Computed values

Crystal; Symmetry; Functional; Result
BaMnH9; P63/mmc; r²SCAN + spin-orbit coupling; "hole-band spin splitting 0.00 meV; VB spin-splitting coefficient α 0.00 eV Å; conduction-band spin splitting 0.00 meV; conduction band spin splitting parameter α_c 0.00 eV Å"
TaNb6Zn; Amm2; r2SCAN; "⟨V_Bader⟩(Ta) 18.8 Å^3; ⟨V_Bader⟩(Nb) 17.5 Å^3; ⟨V_Bader⟩(Zn) 17.1 Å^3"
Cd5TeS4; I-4m2; r²SCAN+rVV10; "elastic stiffness constant C11 86.3 GPa; elastic stiffness constant C12 38.2 GPa; elastic stiffness constant C13 52.2 GPa; elastic stiffness constant C33 65.0 GPa; elastic stiffness constant C44 21.2 GPa; elastic stiffness constant C66 9.4 GPa"
Pd5Zn2As; Pbam; r2SCAN; "σ_abs/V for a small spherical nanoparticle in water at λ = 400–700 nm 19 μm²/μm³; σ_abs/V for a small spherical nanoparticle in water at λ = 700–1350 nm 4.7 μm²/μm³"